Simulation summary

DFT-PBEsol run on L12 NbCo3 (Pm-3m) finished: density of states N(E) averaged over approximately EF ± 0.4 eV = 1.089 states/eV per atom